First-principles data

reaction Ru(Cp)* → Ru(cyclo[CCHCHCHCH])* + H* on Ru(10-11) by rev-vdW-DF2 (remark: this method puts whole depositions too far uphill) → reaction energy (each species adsorbed separately) -0.16 eV